YMn₆Ge₆ (P6/mmm); r²SCAN; calculated Eg: 0.00 eV
Rb₂LiInBr₆ (Fm-3m); r2SCAN+rVV10; V/N: 30.6 A^3/atom
TbNiAl₂ (Cmcm); r²SCAN; V/N: 17.8 A^3/atom
Hg2(HF2)F3 (Cmcm); r²SCAN; density-of-states mass of conduction electrons: 0.47 m_e; NC (300 K): 8e+18 cm⁻³; gap to the next-higher conduction band: 1.38 eV; hole effective mass mp*: 2.7 m_e; valence-band density-of-states effective mass: 5.2 m_e; effective density of states in the valence band at 300 K: 3e+20 cm⁻³